First-principles data

Task: estimate the r2SCAN+rVV10 on rescaled rev-vdW-DF2 geometries result for stepped Ru(10$\bar{1}$5) with one Ru atom at a depth of 0.8 Å replaced by O (off-site relaxation of O) (remark: the same calculation in rev-vdW-DF2 missed its lab check on pure metals; metastable, as the impurity lies lower away from the site).
Answer: substitution energy of O for Ru (O referenced to gas-phase H$_{2}$O minus H$_{2}$, Ru to solid Ru) 1.34 eV and ΔE$_{seg}$ (this site minus the equivalent site at 3.9 Å depth) -2.36 eV

Q: What does RPBE on rescaled rev-vdW-DF2 geometries give for As in place of one Si atom 0.3 Å below the Si-terminated C49-TiSi2(021) surface (axes a < c < b) (remark: the same calculation in rev-vdW-DF2 missed its lab check on pure metals; the real surface would probably be partly covered by its own adatoms)?
A: The ΔE$_{sub}$ (As from AsH$_{3}$(g) − 3/2 H$_{2}$(g), Si to Si(s)) is -1.30 eV and the ΔE$_{seg}$ (this site minus the equivalent site at 5.1 Å depth) is -1.29 eV.